pair of neutral Si and Tc atoms in vacuum, most stable electronic state found by scalar-relativistic r2SCAN => energy of the next electron configuration found above the lowest at 1.3 Å separation 0.59 eV, energy of the next electron configuration found above the lowest at 1.5 Å separation 0.20 eV, energy of the next electron configuration found above the lowest at 1.6 Å separation 0.67 eV
the gas-phase dissociative ionization e⁻ + SbH2F → SbH2⁺ + F + 2 e⁻ by PBE0-D3(BJ)//ωB97X-D3(BJ) (remark: not checked against measurements) => thermodynamic energy threshold E_thr at 0 K 12.92 eV
*CH3NH → *CH3N + *H on Al3Ta(110) (Al-terminated) by r2SCAN+rVV10//rev-vdW-DF2 (remark: the same calculation in rev-vdW-DF2 missed its lab check) => activation energy from the adsorbed reactant 1.51 eV
bare W(110) versus amorphous Si3N4 with 4.3 NH2 and 4.3 NH per nm², initial uptake of Si2Cl6 after the inhibitor (dimethylamino)trimethylsilane (100 Pa; a layer with a one-molecule gap in each cell wherever it stays), precursor at 10 Pa by transition-state theory on rev-vdW-DF2//r2SCAN+rVV10 (no better than guessing on published processes) (remark: this method missed its lab check on sticking probabilities; first steps on ideal surfaces, not a film's selectivity; one patch of a glass that a learned potential made; the slab has a lower form; this approach missed its lab check on selectivity; uptake on W(110) may be too high) => log10 of the W(110)/Si3N4 uptake rate ratio at 250 °C 2.5, log10 of the W(110)/Si3N4 uptake rate ratio at 400 °C 3.4, log10 of the W(110)/Si3N4 uptake rate ratio at 550 °C 3.9
amorphous MoO3 with 4.1 × 10¹⁴ OH/cm² (model of Mo native oxide), reaction O-H* + Ru(tmm)(CO)3 → O-Ru(CO)3(tmm·H)* (Ru(tmm)(CO)3 = tricarbonyl(trimethylenemethane)ruthenium), 1.46 nm² surface unit cell by rev-vdW-DF2//r2SCAN+rVV10 (remark: not checked against measurements; one patch of a glass that a learned potential made) => reaction energy with the products still adsorbed, referenced to the separated reactants -1.12 eV
La,Ta-codoped polar orthorhombic HfO2 (Pca2₁) with 6.25% La and 6.25% Ta on the cation sites, fully relaxed (zero stress), one Hf28La2Ta2O64 SQS realization, single ferroelectric domain, Voigt axes 1 ∥ long lattice vector and 3 ∥ P counted from fluorite by PBEsol (remark: not checked against measurements) => d33 -2.6 pm/V, d31 -3.5 pm/V, d32 -1.4 pm/V, d15 -2.8 pm/V, d24 8.3 pm/V, film piezoelectric modulus d33,f under substrate clamping, along c -4.15 pm/V
bond scission of adsorbed Zn(C2H5)Cl that gives Zn(C2H5)* and Cl* on cobalt (0001) by r2SCAN+rVV10//rev-vdW-DF2 (remark: the same calculation in rev-vdW-DF2 missed its lab check; no saddle, as the path falls straight to the products; a reactant or product has no intact minimum) => E_max of the proposed path vs. gas-phase reactant -1.99 eV
titanium substituted for one silicon atom 1.4 Å beneath the silicon-terminated (011) surface of RhSi with the MnP-type structure, cell edges b₀ < a₀ < c₀ by rev-vdW-DF2 (remark: this method missed its lab check on pure metals) => energy to replace one silicon atom with titanium using the elemental solids as reservoirs 0.97 eV, E_seg (vs. equivalent site 4.2 Å deep, negative when this site is preferred) -0.08 eV
amorphous Ta2O5 with 4.7 OH per nm², reaction C2H3O2* + H2 → AcOH + H* at a full inhibitor layer of acetic acid (bound by AcOH + OH* → C2H3O2* + H2O; 3.9 per nm²), 1.27 nm² cell by r2SCAN+rVV10 (remark: one patch of a glass that a learned potential made; the reference surface relaxed to a lower form; the slab has a lower form) => length of the new H-Ta bond in the product 1.77 angstrom
aqueous ligand substitution [Ru(OH)4(H2O)2] + H2O2 → [Ru(HO2)(OH)3(H2O)2] + H2O, ligand, in any protonation state: peroxide by r2SCAN-D4/SMD//B3LYP-D4 with 12 explicit outer waters (remark: not checked against measurements, and ωB97M-V/SMD's mean absolute error on binding constants is 1.8 log units) => logarithm of the equilibrium constant (log_10 K) at 25 °C 3.4
gas-phase ion-pair formation e⁻ + RuCp(SiH3)(CO)2 → RuCp(SiH3)(CO)⁻ (rearranged) + CO⁺ + e⁻ by r2SCAN-D4//ωB97X-D3(BJ) (remark: not checked against measurements) => thermodynamic energy threshold E_thr at 0 K 14.60 eV
bcc molybdenum, vacancy-mediated Cr diffusion on the Mo sublattice, path: the lowest for long-range travel by r²SCAN (remark: a rival form or path lies close; the same calculation in PBEsol missed its lab check) => minimum eigenvalue of ΔPij = Pij(saddle) − ⟨Pij(ground state)⟩, averaged over orientations, P being the elastic dipole tensor (positive for expansion) -3.6 eV, middle eigenvalue of ΔP = P_saddle − ⟨P_ground state⟩, with ⟨ ⟩ the average over orientations (positive for lattice expansion) 3.1 eV, largest principal value of the saddle-point elastic dipole tensor relative to the orientationally averaged ground-state dipole tensor (positive for lattice expansion) 3.7 eV